Cd3MgS3Se (Pmmm)
functional: HSE06
calculated band gap: 0.8 eV

Sn2Zn2AsSb3 (C2), In-for-Sn substitution (In_Sn), substituted fraction x = 1/8
functional: GAM
calculated gap between filled and empty levels: 0.000 eV

Pt3Ag (P-6m2), neutral C interstitial, 36-atom cell
functional: N12
density of states within about 0.4 eV of the Fermi level: 1.008 states/eV per atom

Cs3SbTe3 (R3m), Pb substituting for Sb, 1 in 4
functional: r²SCAN
net spin moment of the cell: 1 μB
largest spin moment on one atom: 0.148 μB

Te3As4 (C2/m), neutral As vacancy (V_As) (site 3 of 4), As-rich environment, 42 atoms per supercell
functional: PET-OMAD-S (machine-learned potential)
remark: doubtful: it includes the strain energy of another functional's geometry
defect formation energy: 1.3 eV

Pb5S2SeTe2 (C2/m), (010) surface, 4.4 Å film
functional: r²SCAN
ionization energy: 4.8 eV

TaTi5Sb2 (P-4m2)
functional: GGA-PBEsol
density of states within about 0.4 eV of the Fermi level: 1.362 states/eV per atom

W2Se3Te (Pm), sheet, 2 layers
functional: rev-vdW-DF2
remark: doubtful
work function: 5.2 eV

Ga2In5Te5Se2 (Cm), Bi-for-In substitution (Bi_In) (site 4 of 5), substituted fraction x = 1/15
functional: r²SCAN
substitution energy: 0.6 eV

Ga2Al3P5 (I-4m2), neutral O interstitial, 50-atom cell, from the pure elements
functional: PBEsol+D3(BJ)
remark: doubtful: it includes the strain energy of another functional's geometry
defect formation energy: -2.2 eV

Cu3Pt (Pm-3m)
functional: LDA+SOC
density of states within about 0.4 eV of the Fermi level: 0.509 states/eV per atom

Au3Hf2 (P4/nmm)
functional: GGA-PBEsol
elastic constant C33: 277.8 GPa
elastic constant C44: 80.31 GPa
Poisson's ratio (Hill average): 0.333

SnCdEu (P63mc), (10-10) surface plane, slab thickness = 4.2 Å
functional: LDA+U+SOC
remark: doubtful: it includes the strain energy of another functional's geometry
surface energy: 1.1 J/m2

W3Nb4 (Cm)
functional: HSE06
calculated band gap: 0.0 eV

HfSiC2 (Pmc21), neutral Si on the Hf site (Si_Hf), 32-atom cell, μ_i = μ_i(pure element)
functional: optB88-vdW
remark: doubtful: it includes the strain energy of another functional's geometry
defect formation energy: 1.0 eV

AgBaSi (P213)
functional: GGA-PBEsol
density of states within about 0.4 eV of the Fermi level: 0.518 states/eV per atom